[TASK] hydrogen interstitial near the heterointerface of an amorphous HfO₂ film on amorphous In₂O₃, depth of 0.5 Å in amorphous HfO₂ from interface 2, 1 O neighbor(s) in charge state +1, 2 In neighbor(s) in charge state -1 (remark: one site in one model; one charge is only metastable; its depth differs with its charge; the same calculation in HSE06 missed its lab check): transition level above valence band of amorphous In2O3 (+1/0) = 4.99 eV, transition level above valence band of amorphous In2O3 (+1/-1) = 2.89 eV
[RPBE on rescaled r2SCAN geometries] Cu (Fm-3m), Mg_Cu + N_i defect complex, 108-atom host supercell (remark: not checked against measurements; only an order of magnitude, with no vibrational entropy): log10 of the equilibrium pairing constant (the pairs' concentration over the product of the lone atoms', all per host atom, in dilute solution at 100 °C) = 5.7, log10 of the equilibrium pairing constant (the pairs' concentration over the product of the lone atoms', all per host atom, in dilute solution at 400 °C) = 3.5
[HSE06] alpha-quartz SiO2 (P3221), Sn on Si's site next to a vacancy of O, net spin 0 μB at charge +2 and 1 μB at charge +1 (remark: it has rearranged away from the named sites; one charge is never the lowest (negative U); an unsure charge correction; such values missed their lab check): relaxation energy (charge +2, from the geometry of charge +1) = 1.98 eV, relaxation energy (charge +1, from the geometry of charge +2) = 2.99 eV
[r2SCAN] Ta₂AlC (P6₃/mmc): bulk modulus (uniform strain with no internal relaxation) = 236 GPa
[PBEsol] Ruddlesden-Popper form of Sr₄Ti₃O₁₀, (001) film clamped to the lattice of SrRuO3, space group Cmc21, the ideal Ruddlesden-Popper cell's axes a ≤ b (remark: the same calculation in r2SCAN+rVV10 missed its lab check; functionals disagree on whether it's polar; the cell is polar, so this may be a frozen ferroelectric's response; its symmetry isn't settled; r2SCAN+rVV10 missed a lab check of how strain shifts anatase's soft mode): soft-mode frequency along a = -3 cm-1, soft-mode frequency along b = -3 cm-1, soft-mode frequency along c = 173 cm-1, soft-mode share of the ionic permittivity along a = 0.96, soft-mode share of the ionic permittivity along b = 0.96, soft-mode share of the ionic permittivity along c = 0.32
[r2SCAN] amorphous mixed oxide of indium, gallium and zinc in the atomic proportions 1:1:2, In atom (neighbours O at 2.10, 2.11, 2.27 and 2.31 Å; nearest metal Zn at 3.11 Å; 1.95 Å from the defect) with the most spin in its sphere at an O vacancy (charge +1; the missing O was bonded to 2 In and 2 Zn; nearest metals In at 2.0 Å, Zn at 2.0 Å, In at 2.5 Å, Zn at 2.6 Å and Zn at 3.5 Å) (remark: a learned potential made the glass; this form is never the stable one in HSE06): net s spin on the atom (in its PAW sphere) = 0.150 electrons, net p spin on the atom (in its PAW sphere) = 0.113 electrons, net d spin on the atom (in its PAW sphere) = -0.001 electrons
[r2SCAN+rVV10] perovskite modification of LaScO₃, film orientation (110), biaxial strain +2%, space group Pnma (No. 62) (remark: not checked against measurements): strain energy relative to the stress-free cell = 28.7 meV per formula unit, mean in-plane stress (positive if tensile) = 4.0 GPa
[rev-vdW-DF2] adsorbed CH₃CH₂I on Mo(110) with preadsorbed (CH₃)₃CN at 2.9 per nm², simulation cell of 1.75 nm² in the surface plane: shortest bond from adsorbate I to surface Mo = 2.85 Å, longest C-H bond length within the adsorbate = 1.11 Å, C-C bond length within the adsorbate = 1.50 Å, C-I bond length within the adsorbate = 2.44 Å
[HSE06 on r2SCAN geometries] a-In-Zn-O (cation ratio In:Zn = 5:1), O atom (bonded to 3 In; 3.06 Å from the defect) at an O vacancy (charge +2; the missing O was bonded to 1 In and 2 Zn; nearest metals In at 2.4 Å, Zn at 2.4 Å, Zn at 2.7 Å, In at 3.6 Å and In at 3.7 Å) (remark: such values missed their lab check; a learned potential made the glass): quadrupole coupling C_Q of ¹⁷O = 5.87 MHz
[r2SCAN] amorphous InGaZnO4, Ga atom (bonded to 4 O; 3.94 Å from the defect) at interstitial H (charge -1; as H on metal; nearest metals Zn at 1.7 Å, Ga at 1.9 Å, In at 3.0 Å, In at 3.3 Å and Zn at 3.4 Å) (remark: not checked against measurements; a learned potential made the glass; usually not the lowest form at this charge; without the cell's charged background, about 0.2 eV higher per unit of positive charge; with the core hole its sign may differ): initial-state Ga 1s binding-energy shift (relative to its element's mean in the defect-free film) = -0.20 eV, initial-state Ga 1s binding-energy shift (relative to the same atom without the defect) = -0.11 eV
[LAK + Landauer transport] the bcc Mo(110) / 2.6 O atoms per nm² / fcc Cu(111) junction, listed from the bottom up, matched at 11:14 surface cells, strained by up to 1.7%, each crystal's close-packed rows turned from the last one's by 4° (remark: the same calculation in r2SCAN missed its lab check on sharp joins of pure metals; an idealized interface): specific resistance = 1.27 fΩ m², mean electron reflection probability (incident from the lower Mo) = 58.1 %, mean electron reflection probability (incident from the upper Cu) = 58.7 %, Landauer conductance per area = 0.4612 ×10¹⁵ S/m²
[r2SCAN ΔSCF on r2SCAN+rVV10 geometries] clean Si(100)-p(2×2) surface with asymmetric dimers, surface Si atom (bonded to 3 Si, and to Si of the adsorbate; 0.3 Å below the adsorbate-free surface's top heavy atom) beside reacted SiH4 (split into SiH3 (on Si) and H (on Si)), surface coverage 0.85 nm⁻² (remark: its lab check passed, but had no case like this; other products may be lower): core-level Si 2p3/2 binding energy (from the vacuum level of the adsorbate-free surface, calibrated to one measured line) = 104.43 eV, core-level Si 2p3/2 binding-energy shift (relative to the substrate's own line) = 0.19 eV, initial-state part of the Si 2p3/2 shift (relative to the substrate's own line) = 0.10 eV, final-state (screening) part of the Si 2p3/2 shift (relative to the substrate's own line) = 0.09 eV